Simulation summary

| Formula | Symmetry | Case | Method | Result |
|---|---|---|---|---|
| NiSnF6 | R-3 | at 5 GPa | PBEsol+U | max. atomic spin moment m_s 1.788 μB |
| Al₃PtNb₂ | Cmmm, No. 65 | - | PET-OMat-S (machine-learned potential) | incompressibility 150 GPa |
| CrTe₂ | Pa3̄, No. 205 | - | LDA | near-Fermi-level density of states (DOS, window half-width ≈ 0.4 eV) 0.707 states/eV per atom; spin polarization ratio near the Fermi energy 1.96 %; max. atomic spin moment m_s 2.720 μB |
| Mo₃Nb₂Al | P2/m, No. 10 | - | r²SCAN | volume 16.2 Å³ per atom |
| Co₂CaSiGe | I4mm, No. 107 | - | LAK | near-Fermi-level density of states (DOS, window half-width ≈ 0.2 eV) 0.334 states/eV per atom |
| SnCuAgSc | F4̄3m, No. 216 | - | GGA-PBEsol | E_form -0.32 eV per atom |
| Ba3HfTi2O9 | P-3m1 | - | mBEEF | volume 13.3 Å³ per atom |
| VTa₂Si₆ | C222, No. 21 | - | PET-OMat-S (machine-learned potential) | lowest zone-centre optic mode frequency (negative when imaginary) 119.4 cm-1 |